First-principles data

Li₄H₄SeSO₁₀ (P1) / PBEsol / average electron effective mass: 1.11 m_0